Calculated properties

Calculations on Sn$_{2}$CuNi in P2$_{1}$/m with r2SCAN yield a formation energy of -0.01 eV per atom.

With PBEsol, we obtain for Sc$_{3}$YLi$_{4}$Te$_{8}$ in C2/m a formation energy of -1.20 eV per atom.

With HSE06, we obtain for AlIn$_{5}$N$_{3}$Sb$_{3}$ in Amm2 (remark: doubtful: it includes the strain energy of another functional's geometry) a formation energy of 0.41 eV per atom.

Calculations on SnGe$_{8}$Si$_{3}$ in P3m1 with MS1 (remark: doubtful: it includes the strain energy of another functional's geometry) yield a formation energy of 0.08 eV per atom.

Calculations on Ga$_{4}$Pd$_{2}$CoCa in R-3m with SevenNet-0 (machine-learned potential) yield a formation energy of -0.52 eV per atom.

Calculations on TiIn7 in Fm-3m with HSE06 yield a formation energy of 0.08 eV per atom.

With HSE06, we obtain for ordered Zn$_{0.5}$Cd$_{0.5}$SiAs$_{2}$ in I-4 a formation energy of -0.24 eV per atom.

With r2SCAN+rVV10, we obtain for ZnAuRh$_{2}$Ba$_{4}$ in P-6m2 a formation energy of -0.35 eV per atom.

With SCAN, we obtain for Al$_{3}$Ga$_{2}$N$_{3}$P$_{2}$ in R3m (remark: doubtful: it includes the strain energy of another functional's geometry) a formation energy of -0.70 eV per atom.

Calculations on GaNi$_{8}$ in I4/mmm with PBEsol yield a formation energy of -0.13 eV per atom.

With MACE-MPA-0 (machine-learned potential), we obtain for BiTi in P6$_{3}$/mmc (starting from the P63/mmc structure) a formation energy of -0.06 eV per atom.

Calculations on InAu$_{3}$Mg$_{4}$ in P4/mmm with SCAN+rVV10 (remark: doubtful: it includes the strain energy of another functional's geometry) yield a formation energy of -0.61 eV per atom.

With r2SCAN, we obtain for TaHf$_{2}$TiSi$_{4}$ in Pmmm a formation energy of -0.39 eV per atom.

Calculations on Rh$_{2}$TaMg in P4/mmm with PBEsol yield a formation energy of -0.53 eV per atom.

Calculations on ordered Ga$_{0.75}$Al$_{0.25}$Sb in Cm with PBEsol yield a formation energy of -0.11 eV per atom.

Calculations on SnPb$_{2}$BeTe$_{4}$ in P2/m with r2SCAN yield a formation energy of -0.20 eV per atom.